Computed values

Q: What does GGA-PBE give for Fe₅B₂Si (space group I4/mcm)?
A: The formation energy is -0.3 eV per atom.

Task: estimate the PBE+D3(BJ) result for PbCdSSe (space group P-6m2).
Answer: lattice constant a 4.761 Å, lattice constant c 13.14 Å, density 5.546 g/cm³ and mean distance to the nearest neighbour 2.670 Å

Task: estimate the PBE0+D3(BJ)-ATM result for In₃GaCdZnO₈ (space group R3m).
Answer: computed smallest direct gap 3.530 eV

Q: What does HSE06 give for GaHfAs2F (space group P-6m2)?
A: The computed band gap is 0.0 eV.